First-principles data

Ca2CuO3 (Immm), Li substituting for Cu, 1 in 5; PBEsol; DOS within ~0.4 eV of EF: 0.117 states/eV per atom
Hf3TiS3Se5, sheet; PBEsol; valence band maximum below the vacuum level: 5.5 eV
Cl6 K2 Na1 Sb1 (R3, No. 146), neutral K vacancy defect (Vac(K)) (site 1 of 2), 30-atom cell, from the pure elements; r²SCAN+D3(BJ); energy of formation: 4.5 eV
Ti2InS (R3m), B substituting for S, 1 in 7; HSE06; DOS within ~0.4 eV of EF: 0.488 states/eV per atom
BaTaSe3 (P63/mmc), Sr substituting for Ba, 1 in 6; AM05; DOS within ~0.4 eV of EF: 0.428 states/eV per atom
Cd5ZnSe3Te3 (P3m1), Sb substituting for Te (site 2 of 3), 1 in 9; LDA; theoretical highest occupied to lowest unoccupied eigenvalue gap: 0.000 eV
C2 Cr1 Ta1(110) surface (P4/mmm, No. 123), 8.6 Å film; r2SCAN (remark: doubtful: it includes the strain energy of another functional's geometry); surface energy γ: 1.8 J m⁻²
In1 Pd2 Y2(100) surface (P4/mbm, No. 127), 3.8 Å film; HISS; work function φ: 3.2 eV